Computed values

* Ca6GaAl2 (Immm): r2SCAN log moment slope with log volume -0.64, hydrostatic bulk modulus 27.4 GPa